Simulation summary

- (10$\bar{1}$0) CrGeTe$_{2}$ surface in P$\bar{3}$m1, no. 164, t$_{film}$ = 3.6 Å: PET-OMat-S (machine-learned potential) surface energy 0.38 J/m2
- (001) rock-salt scandium(III) nitride surface, t$_{film}$ = 9.0 Å: LDA (VWN) (remark: doubtful: it includes the strain energy of another functional's geometry) surface energy 1.53 J/m2
- NiCu3 in Pmmm, (110) surface, 6.2 Å film: PET-OMat-S (machine-learned potential) surface energy 1.60 J/m2
- (11$\bar{2}$0) CGe$_{3}$ surface in R3m, no. 160, t$_{film}$ = 5.5 Å: GGA-PBE surface energy 0.64 J/m2
- (0001) As$_{2}$Cd$_{2}$Eu surface in P$\bar{3}$m1, no. 164, t$_{film}$ = 14.2 Å: GGA-PBEsol surface energy 0.54 J/m2
- RbKCu2O4 in Amm2, (010) surface, 7.0 Å film: MACE-MPA-0+D3(BJ) (machine-learned potential) surface energy 0.42 J/m2
- (001) GeN$_{2}$OSi surface in P2$_{1}$, no. 4, t$_{film}$ = 9.6 Å: revPBE (remark: doubtful: it includes the strain energy of another functional's geometry) surface energy 1.38 J/m2
- (11$\bar{2}$0) C$_{2}$ScV surface in R$\bar{3}$m, no. 166, t$_{film}$ = 7.7 Å: GGA-PBE surface energy 2.53 J/m2
- (110) rock-salt sodium fluoride surface in Fm$\bar{3}$m, no. 225, t$_{film}$ = 11.3 Å: PET-OMat-S+D3(BJ) (machine-learned potential) surface energy 0.89 J/m2
- Si2CGe in P3m1, (11-20) surface, 6.9 Å film: DFT-LDA (remark: doubtful: it includes the strain energy of another functional's geometry) surface energy 0.67 J/m2
- rock-salt HfN in Fm-3m, (110) surface, 9.5 Å film: GGA-PBEsol surface energy 2.99 J/m2
- (001) pyrite-type palladium difluoride surface, t$_{film}$ = 5.3 Å: PET-OMat-S (machine-learned potential) (remark: doubtful: the cells may differ in a second way, such as a distortion that only some of them made, so their differences needn't come from the stated change) surface energy -0.11 J/m2
- (0001) hcp elemental cadmium surface, t$_{film}$ = 5.6 Å: MACE-MPA-0 (machine-learned potential) surface energy 0.22 J/m2 [lab value: Cd (phase not stated): mean surface energy = 0.675 J/m² (563 to 573 K)]
- MnCo3 in Pm-3m, (111) surface, 5.9 Å film: PET-OMat-S (machine-learned potential) surface energy 2.34 J/m2
- (11$\bar{2}$0) MgO$_{2}$Zn surface in R3m, no. 160, t$_{film}$ = 8.2 Å: rigid-ion Morse (force field) surface energy 1.28 J/m2
- In2CS in R3m, (11-20) surface, 3.8 Å film: DFT-LDA (remark: doubtful: it includes the strain energy of another functional's geometry) surface energy 0.81 J/m2